GGA-PBEsol predicts that a neutral Zn interstitial in Cd3ZnS4 (P-42m) (under -0.5% of biaxial strain in the (001) plane, 32-atom cell, from the pure elements) has a formation energy E$_{f}$ of 2.1 eV.
rev-vdW-DF2 predicts that a neutral vacancy on the W sublattice (VW) in 2H-tungsten(IV) sulfide (24-atom cell, W-rich) has a formation energy E$_{f}$ of 6.2 eV.
MACE-MPA-0 (machine-learned potential) gives a neutral N vacancy (site 3 of 3) in Ga2AlN3 (Cmc21) (24-atom cell, from the pure elements) a formation energy E$_{f}$ of 3.8 eV.
LDA gives a neutral Sb antisite on the In site (SbIn) (site 1 of 6) in In$_{3}$As$_{2}$Sb (Pm) (24-atom cell, from the pure elements) (remark: doubtful: it includes the strain energy of another functional's geometry) a formation energy E$_{f}$ of 1.2 eV.